Calculated properties

| Formula | Space group | Case | Functional | Remark | Result |
|---|---|---|---|---|---|
| Ca2NiO4 | Fd-3m | - | DFT-PBEsol | - | computed band-gap energy 0.00 eV |
| MgCuP(10-10) surface | P63mc, No. 186 | film 13.7 angstroms in thickness | DFT-r2SCAN | - | γ_surf 1.33 J m-2 |
| Na2AgCl3(100) surface | Immm, No. 71 | film 7.9 angstroms in thickness | DFT-PBEsol | - | γ_surf 0.34 J m-2 |
| Fr3Ag3Sb2 | R-3m, No. 166 | - | DFT-PBEsol | - | computed band-gap energy 1.21 eV |
| Ba2AgCu(11-20) surface | R3m, No. 160 | film 4.6 angstroms in thickness | DFT-HSE06 | doubtful | work function Φ 2.55 eV |
| CaScSb(001) surface | I4/mmm, No. 139 | film 16.0 angstroms in thickness | mBEEF | - | work function Φ 2.03 eV |
| MnPt3Cu | Cmcm | (001) surface, 5.8 Å film | r²SCAN+rVV10 | not the ground state | computed band-gap energy 0.00 eV |
| Sc4ZrPd5 | P4/mmm | (101) surface, 9.5 Å film | SG4 | doubtful: it includes the strain energy of another functional's geometry | γ_surf 1.79 J m-2 |
| Ag3AuSn4Sb4 | P-43m, No. 215 | - | DFT-PBEsol | - | transverse elastic wave velocity in the polycrystal 0.778 km/s; Debye temperature derived from elastic moduli 89.85 K |
| Al4PAsSb2 | P3m1 | neutral Al vacancy (next to 3 P and 1 Sb), 32-atom cell | MVS | doubtful: the moment doesn't fit the electron count, so bands are partly filled on this k-mesh | M_tot per cell 1.468 μ_B; maximum spin magnetic moment on a single atom 0.266 μ_B |
| BaNiCu2 | R-3m | (11-20) surface, 4.2 Å film | r²SCAN+rVV10 | - | γ_surf 1.16 J m-2 |
| Ti2TaAl9(100) surface | C2/m, No. 12 | film 13.7 angstroms in thickness | DFT-r2SCAN | - | DOS within ~0.2 eV of EF 0.524 states/eV per atom |